Simulation summary

LDA run on GaInS2 [R3m, No. 160], freestanding sheet, 3-layer (remark: doubtful) finished: electron affinity χ = 5.29 eV
PBE run on Fe2BaPAs(100) slab [I4mm, No. 107], 3.9 Å thick film (remark: doubtful) finished: electron affinity χ = 4.21 eV
r2SCAN run on GaInScN3(11-20) slab [P3m1, No. 156], 9.5 Å thick film finished: electron affinity χ = 4.35 eV
PBEsol0 run on RbCs3Br2I2(10-10) slab [R-3m, No. 166], 7.4 Å thick film finished: electron affinity χ = 1.30 eV